formula  case  method  remark  result
single gas-phase pair of neutral Pd and Cs atoms  lowest electronic state found, relative to the separated-atom limit  scalar-relativistic Hartree-Fock  not checked against measurements  E_int at R = 0.35 Å 9273.5 eV; E_int at R = 0.4 Å 6446.3 eV; E_int at R = 0.45 Å 4673.8 eV; E_int at R = 0.5 Å 3470.7 eV; E_int at R = 0.6 Å 1968.7 eV; E_int at R = 0.7 Å 1147.1 eV
single gas-phase pair of neutral Br and Zr atoms  lowest electronic state found, relative to the separated-atom limit  scalar-relativistic LDA  not checked against measurements  E_int at R = 0.7 Å 671.2 eV; E_int at R = 0.8 Å 416.0 eV; E_int at R = 0.9 Å 268.7 eV; E_int at R = 1 Å 176.3 eV; E_int at R = 1.1 Å 116.8 eV; E_int at R = 1.2 Å 77.58 eV
single gas-phase pair of neutral In and W atoms  lowest electronic state found, relative to the separated-atom limit  scalar-relativistic CCSD(T)  not checked against measurements; lacks spin-orbit coupling, which matters here; less sure, as one determinant describes the pair poorly  E_int at R = 1.8 Å 9.632 eV
single gas-phase pair of neutral Co and Au atoms  lowest electronic state found, relative to the separated-atom limit  scalar-relativistic LDA  not checked against measurements  E_int at R = 0.8 Å 431.1 eV; E_int at R = 0.9 Å 256.3 eV; E_int at R = 1 Å 156.8 eV; E_int at R = 1.1 Å 97.52 eV; E_int at R = 1.2 Å 60.90 eV; E_int at R = 1.3 Å 37.54 eV
single gas-phase pair of neutral Y and Tl atoms  lowest electronic state found, relative to the separated-atom limit  scalar-relativistic LDA  not checked against measurements  E_int at R = 0.8 Å 708.1 eV; E_int at R = 0.9 Å 434.0 eV; E_int at R = 1 Å 273.2 eV
single gas-phase pair of neutral Cl and Hf atoms  lowest electronic state found, relative to the separated-atom limit  scalar-relativistic ωB97M-V  not checked against measurements; lacks spin-orbit coupling, which matters here  E_int at R = 1 Å 130.5 eV; E_int at R = 1.1 Å 84.65 eV; E_int at R = 1.2 Å 55.60 eV; E_int at R = 1.3 Å 35.33 eV; E_int at R = 1.4 Å 21.83 eV; E_int at R = 1.5 Å 12.63 eV
single gas-phase pair of neutral Li and Te atoms  lowest electronic state found, relative to the separated-atom limit  scalar-relativistic MP2  not checked against measurements  E_int at R = 0.8 Å 84.97 eV; E_int at R = 0.9 Å 54.24 eV; E_int at R = 1 Å 35.76 eV; E_int at R = 1.1 Å 24.25 eV; E_int at R = 1.2 Å 16.67 eV; E_int at R = 1.3 Å 11.37 eV
an isolated pair of neutral Mg and La atoms  lowest electronic state found, relative to the separate atoms  scalar-relativistic r2SCAN  not checked against measurements; r2SCAN's free La atom has a configuration that isn't the lowest in CCSD(T)  E_int at R = 2.6 Å 0.054 eV; E_int at R = 2.8 Å -0.344 eV
an isolated pair of neutral Ar and Cu atoms  lowest electronic state found, relative to the separate atoms  scalar-relativistic PBE0  not checked against measurements  E_int at R = 0.5 Å 1004.2 eV; E_int at R = 0.6 Å 543.6 eV; E_int at R = 0.7 Å 299.9 eV; E_int at R = 0.8 Å 175.5 eV; E_int at R = 0.9 Å 108.6 eV; E_int at R = 1 Å 69.73 eV
an isolated pair of neutral Kr and W atoms  lowest electronic state found, relative to the separate atoms  scalar-relativistic CCSD(T)  not checked against measurements; lacks spin-orbit coupling, which matters here  E_int at R = 1.8 Å 8.665 eV; E_int at R = 2 Å 3.878 eV; E_int at R = 2.2 Å 1.829 eV; E_int at R = 2.4 Å 0.983 eV; E_int at R = 2.6 Å 0.507 eV; E_int at R = 2.8 Å 0.247 eV
single gas-phase pair of neutral Zr and Lu atoms  lowest electronic state found, relative to the separated-atom limit  scalar-relativistic r2SCAN  not checked against measurements; r2SCAN's free Zr atom has a configuration that isn't the lowest in CCSD(T)  E_int at R = 1.1 Å 133.3 eV; E_int at R = 1.2 Å 84.27 eV; E_int at R = 1.3 Å 53.66 eV; E_int at R = 1.4 Å 34.27 eV; E_int at R = 1.5 Å 21.56 eV; E_int at R = 1.6 Å 13.30 eV
single gas-phase pair of neutral Si and Fe atoms  lowest electronic state found, relative to the separated-atom limit  scalar-relativistic PBE0  not checked against measurements  E_int at R = 1.1 Å 34.54 eV; E_int at R = 1.2 Å 21.52 eV; E_int at R = 1.3 Å 13.14 eV; E_int at R = 1.4 Å 7.734 eV; E_int at R = 1.5 Å 4.224 eV; E_int at R = 1.6 Å 1.755 eV
single gas-phase pair of neutral Rb and Pb atoms  lowest electronic state found, relative to the separated-atom limit  scalar-relativistic ωB97M-V  not checked against measurements; lacks spin-orbit coupling, which matters here  E_int at R = 1.1 Å 183.8 eV; E_int at R = 1.2 Å 123.9 eV; E_int at R = 1.3 Å 85.04 eV; E_int at R = 1.4 Å 59.13 eV; E_int at R = 1.5 Å 41.45 eV; E_int at R = 1.6 Å 29.22 eV
an isolated pair of neutral Cl and Fe atoms  lowest electronic state found, relative to the separate atoms  scalar-relativistic MP2  not checked against measurements  E_int at R = 1.1 Å 36.53 eV; E_int at R = 1.2 Å 22.92 eV; E_int at R = 1.3 Å 13.35 eV; E_int at R = 1.4 Å 6.917 eV; E_int at R = 1.5 Å 2.901 eV
single gas-phase pair of neutral Kr and Nb atoms  lowest electronic state found, relative to the separated-atom limit  scalar-relativistic PBE0  not checked against measurements  E_int at R = 1.3 Å 59.64 eV; E_int at R = 1.4 Å 40.54 eV; E_int at R = 1.5 Å 27.70 eV; E_int at R = 1.6 Å 19.00 eV; E_int at R = 1.8 Å 8.640 eV; E_int at R = 2 Å 3.700 eV
an isolated pair of neutral Mn and Co atoms  lowest electronic state found, relative to the separate atoms  scalar-relativistic r2SCAN  not checked against measurements  E_int at R = 0.25 Å 7364.0 eV; E_int at R = 0.3 Å 4734.6 eV; E_int at R = 0.35 Å 3214.8 eV; E_int at R = 0.4 Å 2281.0 eV; E_int at R = 0.45 Å 1598.6 eV; E_int at R = 0.5 Å 1111.2 eV
single gas-phase pair of neutral Na and Co atoms  lowest electronic state found, relative to the separated-atom limit  scalar-relativistic MP2  not checked against measurements; less sure, as one determinant describes the pair poorly  E_int at R = 0.3 Å 2451.2 eV
single gas-phase pair of neutral K and Pt atoms  lowest electronic state found, relative to the separated-atom limit  scalar-relativistic ωB97M-V  not checked against measurements; lacks spin-orbit coupling, which matters here  E_int at R = 1 Å 145.5 eV; E_int at R = 1.1 Å 91.80 eV; E_int at R = 1.2 Å 58.26 eV; E_int at R = 1.3 Å 36.72 eV; E_int at R = 1.4 Å 22.75 eV; E_int at R = 1.5 Å 13.71 eV
single gas-phase pair of neutral O and Bi atoms  lowest electronic state found, relative to the separated-atom limit  scalar-relativistic Hartree-Fock  not checked against measurements  E_int at R = 0.5 Å 1070.7 eV; E_int at R = 0.6 Å 602.4 eV; E_int at R = 0.7 Å 355.3 eV; E_int at R = 0.8 Å 217.9 eV
single gas-phase pair of neutral He and Nb atoms  lowest electronic state found, relative to the separated-atom limit  scalar-relativistic CCSD(T)  not checked against measurements  E_int at R = 0.3 Å 744.8 eV; E_int at R = 0.35 Å 534.7 eV; E_int at R = 0.4 Å 389.4 eV; E_int at R = 0.45 Å 286.4 eV; E_int at R = 0.5 Å 212.8 eV; E_int at R = 0.6 Å 122.2 eV
single gas-phase pair of neutral Ru and W atoms  lowest electronic state found, relative to the separated-atom limit  scalar-relativistic Hartree-Fock  not checked against measurements; lacks spin-orbit coupling, which matters here  E_int at R = 1.8 Å 5.077 eV; E_int at R = 2 Å 2.456 eV
an isolated pair of neutral Na and Cr atoms  lowest electronic state found, relative to the separate atoms  scalar-relativistic CCSD(T)  not checked against measurements  E_int at R = 0.15 Å 9249.3 eV; E_int at R = 0.2 Å 5272.0 eV; E_int at R = 0.25 Å 3300.4 eV; E_int at R = 0.3 Å 2231.2 eV; E_int at R = 0.35 Å 1571.1 eV; E_int at R = 0.4 Å 1090.4 eV
an isolated pair of neutral N and Cd atoms  lowest electronic state found, relative to the separate atoms  scalar-relativistic ωB97M-V  not checked against measurements  E_int at R = 0.15 Å 10999.6 eV; E_int at R = 0.2 Å 6429.1 eV; E_int at R = 0.25 Å 4006.2 eV; E_int at R = 0.3 Å 2618.3 eV; E_int at R = 0.35 Å 1794.4 eV; E_int at R = 0.4 Å 1283.2 eV
single gas-phase pair of neutral Xe and Pb atoms  lowest electronic state found, relative to the separated-atom limit  scalar-relativistic r2SCAN  not checked against measurements; lacks spin-orbit coupling, which matters here  E_int at R = 3.25 Å -0.122 eV
an isolated pair of neutral Na and S atoms  lowest electronic state found, relative to the separate atoms  scalar-relativistic CCSD(T)  not checked against measurements  E_int at R = 1.5 Å 6.176 eV; E_int at R = 1.6 Å 3.611 eV; E_int at R = 1.8 Å 0.395 eV; E_int at R = 2 Å -1.246 eV; E_int at R = 2.2 Å -2.140 eV
single gas-phase pair of neutral B and Au atoms  lowest electronic state found, relative to the separated-atom limit  scalar-relativistic CCSD(T)  not checked against measurements  E_int at R = 0.2 Å 6267.5 eV; E_int at R = 0.25 Å 3861.9 eV; E_int at R = 0.3 Å 2539.1 eV; E_int at R = 0.35 Å 1723.6 eV; E_int at R = 0.4 Å 1201.0 eV; E_int at R = 0.45 Å 860.6 eV
an isolated pair of neutral Cr and Sb atoms  lowest electronic state found, relative to the separate atoms  scalar-relativistic CCSD(T)  not checked against measurements  E_int at R = 1 Å 168.2 eV; E_int at R = 1.1 Å 111.7 eV; E_int at R = 1.2 Å 73.19 eV; E_int at R = 1.3 Å 47.98 eV; E_int at R = 1.4 Å 31.57 eV; E_int at R = 1.5 Å 20.51 eV
single gas-phase pair of neutral Fe and Sb atoms  lowest electronic state found, relative to the separated-atom limit  scalar-relativistic ωB97M-V  not checked against measurements  E_int at R = 0.3 Å 8351.4 eV; E_int at R = 0.35 Å 5638.5 eV; E_int at R = 0.4 Å 3942.4 eV; E_int at R = 0.45 Å 2849.2 eV; E_int at R = 0.5 Å 2064.2 eV; E_int at R = 0.6 Å 1100.0 eV
single gas-phase pair of neutral Ti and Sb atoms  lowest electronic state found, relative to the separated-atom limit  scalar-relativistic r2SCAN  not checked against measurements; r2SCAN's free Ti atom has a configuration that isn't the lowest in CCSD(T)  E_int at R = 1.6 Å 13.76 eV; E_int at R = 1.8 Å 4.846 eV; E_int at R = 2 Å 0.608 eV; E_int at R = 2.2 Å -1.279 eV; E_int at R = 2.4 Å -1.939 eV
single gas-phase pair of neutral Ge and Cs atoms  lowest electronic state found, relative to the separated-atom limit  scalar-relativistic Hartree-Fock  not checked against measurements  E_int at R = 2.2 Å 3.635 eV; E_int at R = 2.4 Å 1.912 eV; E_int at R = 2.6 Å 0.458 eV; E_int at R = 2.8 Å -0.412 eV
single gas-phase pair of neutral B and C atoms  lowest electronic state found, relative to the separated-atom limit  scalar-relativistic r2SCAN  not checked against measurements  E_int at R = 1.2 Å -3.117 eV
single gas-phase pair of neutral Na and Br atoms  lowest electronic state found, relative to the separated-atom limit  scalar-relativistic Hartree-Fock  not checked against measurements  E_int at R = 0.5 Å 798.2 eV; E_int at R = 0.6 Å 470.3 eV; E_int at R = 0.7 Å 276.3 eV; E_int at R = 0.8 Å 165.1 eV; E_int at R = 0.9 Å 102.8 eV; E_int at R = 1 Å 67.05 eV